ordered MgTe0.75Se0.25 [P-4m2]
functional: r2SCAN+rVV10
V/N: 31.4 Å3/atom

Li4Ag4In [I4/mmm]
functional: DFT-r2SCAN
total magnetic moment per atom: 0.00 μB per atom

Al2AgLa [R-3m]
functional: DFT-r2SCAN
bulk modulus K: 78 GPa

AcH2I [P-3m1], substitutional nitrogen impurity at the hydrogen site (N_H)
functional: the study of a defect (r2SCAN+rVV10, against HSE06's band edges)
ΔH_f of the defect at E_F = E_VBM + E_g/2 in its most favorable growth limit: 1.55 eV

Al40Sc23BiO96 [C222]
functional: DFT-HSE06
theoretical band gap: 4.71 eV

hexagonal ZrP (10-10) surface [P63/mmc]
functional: RPBE
RPBE adsorption energy of H: -0.53 eV
RPBE adsorption energy of Cl: -2.01 eV
hydrogen adsorption energy minus chlorine adsorption energy calculated with the RPBE functional: 1.48 eV

Th4PdAg [I422], (211) surface
functional: BEEF-vdW, on RPBE's structures
adsorption energy ΔE_O calculated with the BEEF-vdW functional: -3.23 eV
E_ads of OOH (BEEF-vdW): 1.67 eV
BEEF-vdW adsorption energy of O relative to that of OOH: -4.90 eV

La4Sb3 (111) surface [I-43d]
functional: r2SCAN+rVV10
surface energy γ: 1.10 J m⁻²